Calculated properties

We ran HSE06 on indium on the zinc site in tetragonal AgZn2InS4 (I-42m) and found that its transition level above valence band (+1/0) is 2.15 eV and its transition level below conduction band (+1/0) is 0.03 eV.